Simulation summary

compound, theory, remark, result
elementary step RuCl4* + Zn* → RuCl3* + ZnCl* on Ru(0001), rev-vdW-DF2, "the saddle is only one stage's, and another may be higher; a lower path, on which other bonds change too, may exist; DFT didn't follow the whole path", "r(Ru···Cl) of the scissile bond in the transition structure 5.38 Å; r(Cl···Zn) of the newly forming bond in the transition structure 2.13 Å; imaginary frequency of the transition state (magnitude, rigid slab) 27 1/cm; net adsorbate charge at the transition state from Bader analysis -0.75 e; ZPE correction to E_a,fwd -0.02 eV"
reaction between adsorbed Al(N(CH3)2)2 and adsorbed RuCl2(CO)3 yielding Al(N(CH3)2)2Cl and RuCl(CO)3 adsorbates on aluminum-terminated RuAl(100), rev-vdW-DF2, "close to its periodic image, so may depend on the cell's size; a lower path, on which other bonds change too, may exist", "r(Ru···Cl) of the scissile bond in the transition structure 2.63 Å; r(Al···Cl) of the newly forming bond in the transition structure 3.50 Å; imaginary frequency of the transition state (magnitude, rigid slab) 54 1/cm; net adsorbate charge at the transition state from Bader analysis -1.77 e; ZPE correction to E_a,fwd -0.01 eV"
reaction RuCl* → Ru* + Cl* on Ru/Si-terminated CsCl-type RuSi(110), rev-vdW-DF2, -, "r(Ru···Cl) of the scissile bond in the transition structure 4.24 Å; imaginary frequency of the transition state (magnitude, rigid slab) 39 1/cm; net adsorbate charge at the transition state from Bader analysis -1.15 e; ZPE correction to E_a,fwd -0.01 eV"